First-principles data

In the lab, unstrained WSe2 (2H, P63/mmc) shows a smallest direct gap of 1.78 eV (single crystal, 117 K, A exciton series limit, n = 2 to 5, thickness above 200 nm, exciton absorption series).
Task: estimate the rev-vdW-DF2 result for WSe2 (P-6m2, no. 187) (+5.4% shear strain between [11-20] and [1-100]).
Answer: theoretical direct gap Eg,dir 1.579 eV

Q: What does PBEsol give for YAu4Ag2 (I4/mmm, no. 139) (+1% biaxial strain in the (001) plane)?
A: The mean density of states in a window of roughly ±0.2 eV centred on EF is 0.528 states/eV per atom, the strain-induced change in total energy is 2.062 meV/atom and the direction-averaged in-plane stress σip (positive for tension) is 1.866 GPa.

Task: estimate the LDA result for CdO (Fm-3m, no. 225).
Answer: mean density of states in a window of roughly ±0.2 eV centred on EF 0.212 states/eV per atom, avg. Fermi velocity vF 2.344 10⁵ m/s, VRH shear modulus G 51.37 GPa, VRH Young's modulus 139.6 GPa, c11 240.6 GPa and c12 126.7 GPa

Q: What does vdW-DF2 give for CoAg7 (I4/mmm, no. 139)?
A: The mean density of states in a window of roughly ±0.4 eV centred on EF is 0.480 states/eV per atom and the maximum atom-resolved spin moment is 1.604 Bohr magnetons.

Task: estimate the PBEsol result for In2AlPAs2 (Imm2).
Answer: bulk modulus 65 GPa

Q: What does rev-vdW-DF2 give for Ti2Ta2Se7Te (Pm) (-1% biaxial strain in the (001) plane)?
A: The mean atomic volume is 22.1 Å3/atom.

Q: What does r2SCAN give for Zn5Se4Te (P3m1, no. 156)?
A: The CBM effective mass is 0.13 m_e.

Task: estimate the MACE-MPA-0 (machine-learned potential) result for Cs2CuAuCl2Br4 (I4/mmm, no. 139).
Answer: bulk modulus 12 GPa